Computed values

rutile OsO₂, neutral O vacancy (V_O), O-rich environment, 24 atoms per supercell | SevenNet-l3i5 (machine-learned potential) | E_f 4.11 eV
MgCdZn₂O₄ (Cm), Cu-for-Zn substitution (Cu_Zn) (site 2 of 2), 1/8 substitution | DFT (PBE) | calculated electronic gap between occupied and empty levels 0.000 eV